Simulation summary

| Compound | System | Method | Remark | Initial-state In 1s binding-energy shift (relative to its element's mean in the defect-free film) [eV] | Initial-state In 1s binding-energy shift (relative to the same atom without the defect) [eV] |
|---|---|---|---|---|---|
| amorphous InGaZnO4 (cooled at 3 K/ps) | In atom (with a share of the trapped electrons; neighbours O at 2.09, 2.13, 2.16, 2.23 and 2.38 Å; nearest metal In at 2.88 Å; 2.01 Å from the defect) at an O vacancy (charge 0; the missing O was bonded to 3 In; nearest metals In at 1.9 Å, In at 2.0 Å, In at 2.1 Å, Zn at 2.9 Å and Ga at 3.4 Å) | r2SCAN | not checked against measurements; a learned potential made the glass; with the core hole its sign may differ | 0.08 | 0.47 |